r2SCAN predicts that the Ga_Ge-O_i complex in diamond-cubic Ge (at the measured lattice, charge -1) has a Ge Bader charge (one atom, 4.6 Å from the defect center) of 0.03 e, a mean Bader charge on 2 Ge atoms at 4.7 Å from the defect centre of 0.02 e and a mean Bader charge on 2 Ge atoms at 5.2 Å from the defect centre of 0.02 e.
LAK on r2SCAN geometries predicts that an O atom (bonded to 4 Zn at 1.90 to 2.36 Å) in amorphous indium-zinc oxide (1:1 In:Zn) (defect-free, quenched sample 5) (remark: such values missed their lab check; a learned potential made the glass) has a ¹⁷O quadrupole coupling constant (C_Q) of 2.31 MHz.
r2SCAN on r2SCAN+rVV10 geometries predicts that a surface Ga atom (bonded to 5 O; 1.7 Å below the adsorbate-free surface's top heavy atom) beside reacted AlCl3 (split into AlCl2 (on Ga and O) and Cl (on Ga)) on bare (010) face of beta-Ga2O3 (coverage 0.73 per nm²) (remark: the surface is metastable, as it has a lower form; other products may be lower) has a ground-state Bader charge of Ga of 1.94 e and a Bader atomic charge q(Ga) in the core-hole final state, hole charge counted of 2.32 e.
RPBE//rev-vdW-DF2 predicts that the reaction 1/2 [Cu(iPr-amd)]2(g) + 2 [AlH(CH3)2]2(g) → CuAl(s) + Al(iPr-amd)(CH3)2(g) + 2 Al(CH3)3(g) + 2 H2(g) (iPr-amd: N,N'-diisopropylacetamidinate) (remark: this method missed its lab check, putting depositions too far uphill) has an electronic contribution to the reaction energy of -1.25 eV, a reaction free energy at 200 °C with each gas at 1 bar of -3.07 eV, a reaction free energy at 300 °C with each gas at 1 bar of -3.42 eV and a reaction free energy at 400 °C with each gas at 1 bar of -3.77 eV.
ωB97M-V/SMD//B3LYP-D4 predicts that the first-order saddle point in the aqueous H3O⁺ acid hydrolysis of the In-N bond of the In(OH)2(H2O)-NHIn(OH)2(H2O) cluster modelling InN (3 further explicit waters, etchant at 1 mol/L, hydrolysis; at this point: In-N breaks and H transfer) has a Wiberg bond index (WBI) for the In-N bond to the departing group of 0.11, an IAO-derived charge of the indium center of 1.59 e and an IAO charge q(N) of the leaving atom of -1.02 e.
r2SCAN gives the F_O-Hf_Zr complex in monoclinic ZrO2 (charge +1, on the O site with 3 Zr at 2.05 to 2.16 Å, atom: Hf with 6 O at 2.04 to 2.22 Å and 1 F at 2.15 Å, part of the defect) a ground-state Bader charge of Hf of 2.65 e.
RPBE on r2SCAN+rVV10 geometries predicts that single Sc atom on S-deficient freestanding monolayer 1T-TiS2, with a closest pair of S atoms removed from the top and bottom surfaces (remark: not checked against measurements; the empty opening is metastable; assumes that the spin changes freely) has a cross-layer diffusion barrier starting at the landing site of 1.07 eV.
HSE06 on r2SCAN geometries gives a Zn atom (bonded to 4 O; 3.47 Å from the defect) at interstitial H (charge -1; as a hydroxyl; nearest metals Zn at 2.5 Å, Ga at 2.5 Å, Zn at 2.5 Å, Ga at 2.7 Å and Zn at 3.0 Å) in a-In–Ga–Zn–O with cation ratio In:Ga:Zn = 1:3:6 (remark: such values missed their lab check; a learned potential made the glass; metals trap two of the electrons, and in HSE06 such forms are almost never as stable as charge +1; includes a lasting rearrangement of the glass) a ⁶⁷Zn quadrupole coupling C_Q (eQV_zz/h) of 28.3 MHz.
PBEsol ΔSCF on r2SCAN+rVV10 geometries gives a Ge atom (in Cl3Ge; bonded to 3 Cl, and to O of the surface) of reacted GeCl4 (split into Cl3Ge (on O) and Cl (on Hf)) on amorphous HfO2 with 6.7 OH groups/nm² (coverage 0.84 per nm²) (remark: not checked against measurements; one small patch, and a learned potential made the glass; a 3p hole stands in for the 3d one; other products may be lower) a XPS chemical shift of Ge 3d5/2 vs. Ge bonded to 4 Cl in GeCl4(g) of -2.14 eV.
G0W0@ωB97X-D3(BJ)//ωB97X-D3(BJ) gives gaseous IrCp(CO)(NMe3) (name: carbonyl(cyclopentadienyl)(trimethylamine)iridium) (remark: not checked against measurements) an IE of occupied level 19, numbered from the top with degenerate levels merged of 17.4 eV, an IE of occupied level 20, numbered from the top with degenerate levels merged of 17.7 eV, an IE of occupied level 21, numbered from the top with degenerate levels merged of 17.8 eV, an IE of occupied level 22, numbered from the top with degenerate levels merged of 20.6 eV, an IE of occupied level 23, numbered from the top with degenerate levels merged of 22.4 eV and an IE of occupied level 24, numbered from the top with degenerate levels merged of 23.5 eV.
PBEsol (partly with r2SCAN force constants) + T-matrix and Boltzmann transport gives a Se_N center in beta-Si3N4 (2c (on the threefold axis) N site, charge -1, no free-carrier scattering, 1e20 defects/cm³) (remark: the same calculation in r2SCAN missed its lab check on dopants that give free carriers; the defect's scattering is probably a little low; this method makes the pure crystal's conductivity far too high) an average inverse phonon lifetime due to defects at 2 THz of 2.4 ns⁻¹, an average inverse phonon lifetime due to defects at 3 THz of 33 ns⁻¹, an average inverse phonon lifetime due to defects at 4 THz of 330 ns⁻¹, an average inverse phonon lifetime due to defects at 6 THz of 190 ns⁻¹, an average inverse phonon lifetime due to defects at 8 THz of 170 ns⁻¹ and an average inverse phonon lifetime due to defects at 12 THz of 170 ns⁻¹.
r2SCAN on HSE06 geometries gives the F_O-Ti_Hf complex in ordered Hf0.5Zr0.5O2 (Pc, no. 7) (polar orthorhombic phase, Hf and Zr in alternate (001) planes, charge +2, spin 1/2, on the O site with 1 Hf and 2 Zr at a mean 2.11 Å, about C1 symmetry, nucleus: O with 2 Hf at 2.06 to 2.11 Å and 1 Zr at 2.19 Å, 2.78 Å from the atom with the most spin) (remark: in a test radical the isotropic part was over 25% off the all-electron value) an a_iso(¹⁷O) of -6.37 MHz and a ¹⁷O anisotropic hfi parameter (A∥ − a)/2 of -6.01 MHz.
PBEsol gives LiTaO3 (R3c, no. 161) (LiNbO3-type structure, in biaxial tension in (11-20), equal strains in the plane, free along its normal) (remark: not checked against measurements; the structure may change to another form before the highest stress; in r2SCAN an instability sets in before the peak) a biaxial σ_ideal (true stress, first peak) of 16.4 GPa and an engineering strain at the ideal biaxial strength of 15 %.
r2SCAN+rVV10 gives a C atom (in C7H12NOZr; bonded to 3 H and N; one of 2 alike) of the adsorbed product of the step O-Zr(C5H5)(NMe2)2* + H2O → O-Zr(C5H5)(NMe2)(OH)* + HNMe2 (earlier: ZrCp(NMe2)3 binds at O-H and loses NMe2 as HNMe2) on amorphous InGaZnO4 with 6.9 OH groups/nm² (coverage 0.86 per nm²) (remark: one small patch, and a learned potential made the glass; the surface is metastable, as it has a lower form; the product may have lower forms) a C–H bond length of 1.09 Å, a C–N bond length of 1.48 Å and a height above the topmost non-hydrogen atom of the adsorbate-free surface of 1.3 Å.
DD-PBE0 on HSE06 geometries predicts that the Na_Mg-Va_Mg complex in rock-salt MgO (charge -1, spin 1, about C2v symmetry, nucleus: O with 5 Mg at 2.02 to 2.07 Å, 3.08 Å from the atom with the most spin, mean of 2 alike) has an a_iso(¹⁷O) of -3.97 MHz, a ¹⁷O anisotropic hfi parameter (A∥ − a)/2 of -3.37 MHz, a ¹⁷O CQ of 0.90 MHz and an integrated spin magnetization in the atom's Voronoi volume of 0.043 electrons.
RPBE//r2SCAN+rVV10 gives the reaction SnH3* → SnH2* + H* (decomposition of an adsorbed fragment; the group's H moves to a surface Si atom that is three or more bonds from its site, and its Sn atom bonds to a surface Si atom that is two bonds from its site) at the two atoms of one dimer (Si-SnH3 and Si-H) on otherwise clean Si(001)-2×1 (2.36 nm² cell) (remark: r2SCAN+rVV10 missed its lab check on barriers; a state with two lone dangling bonds may have a lower, spin-polarized form) an activation energy of 0.36 eV and a barrier for the reverse reaction of 1.13 eV.
harmonic transition-state theory on r2SCAN+rVV10//rev-vdW-DF2 predicts that CH3CHCH_ads → CH3CCH_ads + H_ads on silicon-terminated Mo5Si3(110) (remark: the same calculation in rev-vdW-DF2 missed its lab check on barriers) has a decadic logarithm of the forward rate coefficient in s⁻¹ at 200 °C of 7.4, a decadic logarithm of the forward rate coefficient in s⁻¹ at 300 °C of 8.3, a decadic logarithm of the forward rate coefficient in s⁻¹ at 400 °C of 9.0 and a base-10 logarithm of the per-site reverse rate constant in s⁻¹ at 300 °C and unit coverages of 3.2.
r2SCAN gives a Ti_Y center in cubic Y2O3 (Ia-3, no. 206) (on the Y site with 6 O neighbours at a mean 2.28 Å, net spin 1 μB at charge 0 and 2 μB at charge -1) (remark: the host also self-traps holes; such energies were too low in their lab check) a vertical emission energy for radiative capture of a hole by the defect in charge state -1 of 3.46 eV.
RPBE predicts that a lone Nb adatom at a step of Rh(100) whose edge runs along a close-packed row has a relative energy of the lower-edge step site (terrace = 0) of -0.341 eV.
PBEsol predicts that the band of the antisymmetric C-H stretch of CH3 bonded to Si (6 modes per cell) at the reacting site after the step SiMe3(NMe2) → SiMe3* + NMe2* on clean Cu(111) (0.9 nm² cell) (remark: such values missed their lab check in r2SCAN+rVV10; the product may have lower forms) has an intensity-weighted band centre (harmonic) of 3000 cm-1.
RPBE on r2SCAN geometries gives an Ir_Rh center in RhAl (Pm-3m, no. 221) (rich limits set by the pure elements or spontaneous vacancies, ignoring other compounds) (remark: not checked against measurements) a solution energy of Ir under Rh-rich conditions, relative to bulk Ir of 0.03 eV and a solution energy of Ir under Al-rich conditions, relative to bulk Ir of -1.55 eV.
r2SCAN gives the (01-12) face of TaN (P-6m2, no. 187) (WC-type structure, 16.3 Å slab, relaxed in the 1×1 cell, cut between atomic planes 0.42 Å apart, with N outermost on one side and Ta on the other, on the side cut with N outermost, for the Ta atom 1.89 Å below the outermost atom) (remark: r2SCAN probably overstates the clean faces' magnetism) a vertical shift from the bulk lattice site (positive towards the vacuum) of 0.11 Å, an in-plane shift Δr∥ from the bulk lattice site of 0.02 Å, a Bader effective charge Q of 1.84 e, a d_min(Ta-N) of 2.129 Å and a magnetic moment on the atom of 0.00 μB.
HSE06 predicts that a Pd_Si center in 4H-SiC (4H polytype, charge 0, spin 1, on the hexagonal site of Si, about Cs symmetry, nucleus: C with 4 Si at 1.88 to 1.89 Å, 4.75 Å from the atom with the most spin, mean of 6 alike) (remark: the ground state is unsure) has a smallest-magnitude principal value of the ¹³C hyperfine tensor of 4.37 MHz, a ¹³C hyperfine principal value A2 (intermediate in magnitude) of 4.41 MHz, a ¹³C hyperfine tensor eigenvalue with the largest absolute value of 7.38 MHz and a core spin-polarisation contribution to the ¹³C Fermi contact term of -0.87 MHz.
DD-RSH-CAM gives a H_Te center in tellurobismuthite (Bi2Te3) (on the 6c site with 3 Bi + 2 Te neighbours at a mean 3.36 Å) a shortest H–Bi bond length, q = +1 of 1.90 Å, a displacement of H from the lattice site in charge state +1 of 1.15 Å, a shortest H–Bi bond length, q = -3 of 1.82 Å and a displacement of H from the lattice site in charge state -3 of 1.50 Å.